Simulation summary

| formula | space group | system | functional | remark | total reaction energy per atom removed [eV] |
|---|---|---|---|---|---|
| bulk AlF3 | R-3c | etch reaction AlF3(s) + 3 Hacac(g) → Al(acac)3(g) + 3 HF(g) | HSE06-D3(BJ)//r²SCAN+rVV10 | only r2SCAN+rVV10 has a lab check's verdict | 1.96 |